Calculated properties

When rock-salt ZnS is calculated with r2SCAN meta-GGA, the shear modulus is 54 GPa and the Young's modulus is 138 GPa. In the lab, ZnS (cubic, F-43m) shows a shear modulus of 31.5 GPa. In the lab, ZnS (phase not stated) shows a Young's modulus of 74.5 GPa (CVD).
When LuBN2 (space group R-3c) is calculated with r2SCAN meta-GGA, the shear modulus is 93 GPa and the Young's modulus is 239 GPa.
When the tantalum nickel phosphide Ta4NiP (space group P4/nbm) is calculated with r2SCAN meta-GGA, the shear modulus is 148 GPa and the Young's modulus is 369 GPa.
We ran r2SCAN meta-GGA on the indium zirconium telluride InZrTe (space group P4/nmm) and found that its shear modulus is 49 GPa and its Young's modulus is 124 GPa.